Calculated properties

| formula | system | functional | remark | result |
|---|---|---|---|---|
| SiO$_2$ (amorphous, dried, strained and exposed Si, free OH: 1.4/nm²) | surface O atom (bonded to 2 Si, and to Ta of the adsorbate; 0.3 Å below the adsorbate-free surface's top heavy atom) beside intact adsorbed Ta(NMe2)5, coverage 0.69 per nm² | r²SCAN ΔSCF on r²SCAN+rVV10 geometries | its lab check passed, but had no case like this; one small patch, and a learned potential made the glass; the surface is metastable, as it has a lower form; at best metastable, as a reacted form is lower | O 1s core ionization energy (relative to the vacuum level of the surface with no adsorbate, calibrated using one experimental peak) 537.43 eV; oxygen 1s core-electron binding energy shift (ΔCEBE) from the same level in the substrate -0.74 eV; initial-state component of the O 1s binding energy shift with respect to the substrate line 0.20 eV; screening component of the substrate-referenced oxygen 1s binding-energy shift -0.94 eV |
| amorphous Ta$_2$O$_5$ surface at a coverage of 4.7 OH per nm² | surface O atom (bonded to Ta, and to Al of the adsorbate; 1.2 Å below the adsorbate-free surface's top heavy atom) beside the adsorbed product of the step O-H* + O-AlEt2* → (O)2AlEt* + C2H6 (earlier: AlEt3 monomer binds at O-H and loses Et as C2H6), coverage 0.79 per nm² | HSE06 ΔSCF on r²SCAN+rVV10 geometries | its lab check passed, but had no case like this; one small patch, and a learned potential made the glass; the surface is metastable, as it has a lower form; the product may have lower forms | O 1s core ionization energy (relative to the vacuum level of the surface with no adsorbate, calibrated using one experimental peak) 534.66 eV; oxygen 1s core-electron binding energy shift (ΔCEBE) from the same level in the substrate -0.66 eV |
| OH-terminated m-ZrO$_2$(-111) (4.5 bridging OH nm⁻²) | surface O atom (bonded to H and Zr, and to W of the adsorbate; 0.5 Å above the adsorbate-free surface's top heavy atom) beside intact adsorbed WF6, coverage 0.75 per nm² | HSE06 ΔSCF on r²SCAN+rVV10 geometries | its lab check passed, but had no case like this; a bond of the surface opens | O 1s core ionization energy (relative to the vacuum level of the surface with no adsorbate, calibrated using one experimental peak) 537.12 eV; oxygen 1s core-electron binding energy shift (ΔCEBE) from the same level in the substrate 2.49 eV |
| clean m-HfO$_2$(-111) | O atom (in C11H10Co2O5; bonded to C; one of 3 alike) of the adsorbed product of the step CCTBA → CO* + C11H10Co2O5* (CCTBA dissociates at its Co-C bond), coverage 0.76 per nm² | PBEsol ΔSCF on r²SCAN+rVV10 geometries | its lab check passed, but had no case like this; the product may have lower forms; less sure, as electrons probably drifted into a level that the hole pulls down | O 1s core ionization energy (relative to the vacuum level of the surface with no adsorbate, calibrated using one experimental peak) 538.92 eV; oxygen 1s core-electron binding energy shift (ΔCEBE) from the same level in the substrate 3.27 eV |
| hydroxylated β-Ga2O3(010), with 5.8 terminal OH and 5.8 bridging OH per nm² | surface O atom (bonded to H and Ga, and to Si of the adsorbate; donating an H bond to O; 0.2 Å above the adsorbate-free surface's top heavy atom) beside the adsorbed product of the step O-H* + Si2Cl6 → O-Si(SiCl3)Cl2* + HCl (SiCl3 = trichlorosilyl), coverage 0.73 per nm² | HSE06 ΔSCF on r²SCAN+rVV10 geometries | its lab check passed, but had no case like this; the product may have lower forms | O 1s core ionization energy (relative to the vacuum level of the surface with no adsorbate, calibrated using one experimental peak) 537.22 eV; oxygen 1s core-electron binding energy shift (ΔCEBE) from the same level in the substrate 1.47 eV |
| hydroxylated wurtzite ZnO(0001), with 5.6 bridging OH per nm² | O atom (in HO2; bonded to H and O, and to Zn of the surface; accepting an H bond from O, donating an H bond to O) of reacted H2O2 (split into HO2 (on Zn) and H (on O)), coverage 0.92 per nm² | r²SCAN ΔSCF on r²SCAN+rVV10 geometries | the slab has an unscreened polarization field; the slab's own field lowers the top's lines by roughly 0.2 eV against the substrate's; other products may be lower | O 1s core ionization energy (relative to the vacuum level of the surface with no adsorbate, calibrated using one experimental peak) 535.60 eV; oxygen 1s core-electron binding energy shift (ΔCEBE) from the same level in the substrate 2.33 eV; initial-state component of the O 1s binding energy shift with respect to the substrate line 1.34 eV |
| clean In$_{0.5}$Ga$_{0.5}$As(110) slab | O atom (bonded to H and O, and to Ga of the surface) of intact adsorbed H2O2, coverage 0.69 per nm² | r²SCAN ΔSCF on r²SCAN+rVV10 geometries | its lab check passed, but had no case like this; the alloy is an ordered stand-in; at best metastable, as a reacted form is lower; less sure, as electrons probably drifted into a level that the hole pulls down | O 1s core ionization energy (relative to the vacuum level of the surface with no adsorbate, calibrated using one experimental peak) 538.64 eV |
| (111)-oriented bixbyite In$_2$O$_3$ with a bare surface | surface O atom (bonded to 3 In, and to Hf of the adsorbate; 0.2 Å below the adsorbate-free surface's top heavy atom; one of 3 alike) beside reacted HfCl4 (split into Cl3Hf (on In and O) and Cl (on In)), coverage 0.56 per nm² | r²SCAN ΔSCF on r²SCAN+rVV10 geometries | its lab check passed, but had no case like this; other products may be lower | O 1s core ionization energy (relative to the vacuum level of the surface with no adsorbate, calibrated using one experimental peak) 535.34 eV; oxygen 1s core-electron binding energy shift (ΔCEBE) from the same level in the substrate 0.40 eV; initial-state component of the O 1s binding energy shift with respect to the substrate line 0.25 eV; screening component of the substrate-referenced oxygen 1s binding-energy shift 0.15 eV |